HgPb₄SeTe₄ [I4/mmm]; GFN1-xTB (tight binding); elastic constant C44: 14.68 GPa; Poisson's ratio (Hill average): 0.292; longitudinal speed of sound in a polycrystal: 3.979 km/s; transverse speed of sound in a polycrystal: 2.157 km/s; elastic Debye temperature: 233.1 K
Tl₂PdIr₂FeTi₂ [P4̄m2]; r²SCAN; elastic constant C33: 261.3 GPa; elastic constant C44: 87.33 GPa; Poisson's ratio (Hill average): 0.333; longitudinal speed of sound in a polycrystal: 4.536 km/s; transverse speed of sound in a polycrystal: 2.268 km/s; elastic Debye temperature: 301.9 K